[r²SCAN+rVV10] YTe2 (space group #71): density ρ = 6.27 g cm⁻³, E_hull (compound itself excluded from the hull) = 21 meV atom⁻¹, cohesive energy = 4.51 eV atom⁻¹, density of states at the Fermi energy = 0.31 per eV per atom
[r2SCAN] Mn5SiB2 (space group I4/mcm): density ρ = 6.64 g cm⁻³, E_hull (compound itself excluded from the hull) = 28 meV atom⁻¹, cohesive energy = 4.50 eV atom⁻¹, density of states at the Fermi energy = 0.52 per eV per atom
[r²SCAN+rVV10] Ba3SiO5 (space group I4/mcm): density ρ = 5.84 g cm⁻³, E_hull (compound itself excluded from the hull) = -10 meV atom⁻¹, cohesive energy = 6.09 eV atom⁻¹
[r²SCAN+rVV10] P (space group #12): density ρ = 1.99 g cm⁻³, E_hull (compound itself excluded from the hull) = 171 meV atom⁻¹, cohesive energy = 3.38 eV atom⁻¹ [experimental value: P (phase not stated): cohesive energy 315 kJ/mol (heat of atomization); P (white (cubic), I-43m): density 1.82 g/cm³]
[r²SCAN+rVV10] RbCaAs (space group P4/nmm): density ρ = 3.23 g cm⁻³, E_hull (compound itself excluded from the hull) = -90 meV atom⁻¹, cohesive energy = 3.08 eV atom⁻¹
[r²SCAN+U] double perovskite WCa3O6: density ρ = 5.17 g cm⁻³, E_hull (compound itself excluded from the hull) = 8 meV atom⁻¹
[r2SCAN] SrOHF (space group #11): density ρ = 3.76 g cm⁻³, E_hull (compound itself excluded from the hull) = 14 meV atom⁻¹, cohesive energy = 4.77 eV atom⁻¹
[r2SCAN] RuZnO4 (space group #13): density ρ = 6.01 g cm⁻³, E_hull (compound itself excluded from the hull) = 45 meV atom⁻¹, cohesive energy = 4.31 eV atom⁻¹
[r2SCAN] LiGe2N3 (space group #36): density ρ = 4.86 g cm⁻³, E_hull (compound itself excluded from the hull) = -120 meV atom⁻¹, cohesive energy = 4.40 eV atom⁻¹
[r2SCAN] In2ZnY3 (space group #164): density ρ = 6.15 g cm⁻³, E_hull (compound itself excluded from the hull) = 39 meV atom⁻¹, cohesive energy = 3.64 eV atom⁻¹, density of states at the Fermi energy = 0.60 per eV per atom
[r²SCAN+U] tusionite (MnSnB2O6): density ρ = 4.77 g cm⁻³, E_hull (compound itself excluded from the hull) = -22 meV atom⁻¹ [experimental value: density 4.78 g/cm³ (tusionite, dolomite type, calculated from cell, X-ray)]
[r2SCAN] β-AgVO3 (space group Cm): density ρ = 5.51 g cm⁻³, E_hull (compound itself excluded from the hull) = -11 meV atom⁻¹, cohesive energy = 5.07 eV atom⁻¹ [experimental value: AgVO3 (orthorhombic): density 5200 kg/m³]